DFT (PBEsol) predicts that Sc2TaBiO8 (I-4) (in the unit cell of Sc2TaNbO8) has an electron effective mass of 1.03 m₀.
DFT (PBEsol) predicts that NiVSbO6 (Cc) (remark: not the ground state; doubtful: the gap is so narrow that the bands may be inverted) has an electron effective mass of 2.20 m₀.
DFT (PBE) gives Ge3Si7 (R3m) an electron effective mass of 0.28 m₀.
optB86b-vdW gives GeHf5N8 (Pm) (remark: doubtful) an electron effective mass of 0.45 m₀.
revPBE predicts that ordered Zr0.25Ti0.75O2 (Cm) (-1% isotropic strain within the (100) plane) (remark: doubtful) has an electron effective mass of 2.01 m₀.
optB88-vdW gives Sc2TiSiO7 (Cm) (+0.5% [100] uniaxial strain) (remark: doubtful) an electron effective mass of 3.11 m₀.
DFT (PBE) predicts that K2LiBiCl6 (P4/mmm) has an electron effective mass of 0.23 m₀.
DFT (PBEsol) gives ScInAl2O6 (R3) (+2% biaxial strain in (10-10), no Poisson relaxation) an electron effective mass of 0.39 m₀.
LDA (VWN) gives MgMnF4 (Cmmm) an electron effective mass of 0.51 m₀.
DFT-LDA predicts that Na2PtO2 (Immm) (-2.4% isotropic strain within the (001) plane) has an electron effective mass of 0.82 m₀.
r2SCAN meta-GGA gives Li2NbVF6 (R3) (+2.25% shear strain between [0001] and [11-20]) (remark: doubtful) an electron effective mass of 2.99 m₀.
PBEsol+D3(BJ) gives LiCuS (F-43m) an electron effective mass of 0.21 m₀.
DFT (PBE) gives SnSi5C6 (C2) (under an applied pressure of 10 GPa) an electron effective mass of 0.29 m₀.
DFT (PBEsol) predicts that ordered CuGa0.5Al0.5O2 (P-3m1) (-1% isotropic strain within the (0001) plane) has an electron effective mass of 0.54 m₀.
DFT-LDA gives cubic BaTiO3 (applied [110]–[001] shear of +5.4%) an electron effective mass of 0.52 m₀. When unstrained BaTiO3 (phase not stated) is measured, the electron mass is 10 m_e (smallest effective mass, slightly oxygen-deficient).
revTPSS predicts that In3GaS6 (R3) (+3% biaxial strain in the (0001) plane) (remark: doubtful: the gap is so narrow that the bands may be inverted) has an electron effective mass of 0.06 m₀.
DFT (PBEsol) predicts that NaInTe2 (I4/mcm) has an electron effective mass of 0.21 m₀.
DFT (PBEsol) predicts that Sr3SnSe (P3m1) has an electron effective mass of 0.18 m₀.
DFT (PBE) predicts that CsH2AsO4 (P21/m) (+0.5% [100] uniaxial strain) has an electron effective mass of 0.56 m₀.
r2SCAN meta-GGA predicts that MgZnHgTe3 (Imm2) (+2% isotropic strain within the (001) plane) has an electron effective mass of 0.10 m₀.
r2SCAN meta-GGA gives Ta3VS10 (Amm2) (remark: doubtful) an electron effective mass of 2.20 m₀.
DFT-LDA predicts that rutile (TiO2) (applied [100]–[001] shear of +1.5%) (remark: doubtful) has an electron effective mass of 0.77 m₀. Experimentally, unstrained TiO2 (anatase, I41/amd) has an electron mass of 1 m_e (smallest effective mass, slightly oxygen-deficient).
DFT-LDA predicts that cubic HfO2 (Fm-3m) has an electron effective mass of 0.79 m₀.
PW91 gives Tl3SbTe3 (R3m) an electron effective mass of 0.19 m₀.
DFT (PBEsol) predicts that HfWO5 (Pmc21) (remark: doubtful) has an electron effective mass of 0.96 m₀.
revPBE gives ordered KTa0.5Nb0.5O3 (P4mm) (-1% isotropic strain within the (001) plane) (remark: doubtful) an electron effective mass of 0.43 m₀.
DFT (PBE) predicts that SrMn2O4 (C2/c) (remark: doubtful) has an electron effective mass of 1.37 m₀.
WC predicts that ScIn3O6 (R-3) has an electron effective mass of 0.24 m₀.
r2SCAN meta-GGA predicts that ordered PbZr0.5Ti0.5O3 (P4mm) (remark: doubtful) has an electron effective mass of 1.10 m₀.
r2SCAN meta-GGA gives ScYGaN3 (Cm) an electron effective mass of 0.33 m₀.
rSCAN predicts that SI2 (P42/mnm) (remark: doubtful) has an electron effective mass of 0.44 m₀.
DFT (PBE) predicts that ordered In0.25Ga0.75P (R3m) (-2.4% [1-100] uniaxial strain) has an electron effective mass of 0.09 m₀.